First-principles data

1. a-InGaZnO (In:Ga:Zn = 1:4:1), O atom (neighbours Ga at 1.84 Å (which has 4 O), Ga at 1.87 Å (4 O), Ga at 1.88 Å (4 O); 2.55 Å from the defect) at an O vacancy (charge 0; the missing O was bonded to 3 Ga; nearest metals Ga at 1.4 Å, Ga at 1.7 Å, Ga at 2.4 Å, Ga at 3.5 Å and In at 3.6 Å): LAK with a full core hole on r2SCAN geometries (remark: such values missed their lab check; a learned potential made the glass) O K-edge NEXAFS onset shift referenced to the same atom without the defect -0.40 eV, O K-edge XANES centroid shift (same atom, with defect minus without) -0.34 eV
2. a-Ga-Zn-O (cation ratio Ga:Zn = 1:2), hydroxyl's O at interstitial H (charge +1): r2SCAN with a full core hole (remark: such values missed their lab check; a learned potential made the glass; most sites include a lasting rearrangement of the glass) displacement of the oxygen K-edge absorption threshold energy from the same atom's defect-free value, maximum over 27 sites 2.51 eV, 1σ dispersion of the change in onset position of the oxygen K absorption edge over 27 sites 0.34 eV, mean shift of the O K-edge absorption onset for the 7 sites coordinated by 1 Ga and 1 Zn, relative to the same atom in the defect-free structure 1.62 eV, mean shift of the O K-edge absorption onset for the 6 sites coordinated by 1 Ga and 2 Zn, relative to the same atom in the defect-free structure 1.74 eV, shift of the O K-edge absorption onset relative to the same atom without the defect, mean over the 3 sites bonded to 2 Zn 1.67 eV, shift of the O K-edge absorption onset relative to the same atom without the defect, mean over the 9 sites bonded to 3 Zn 1.89 eV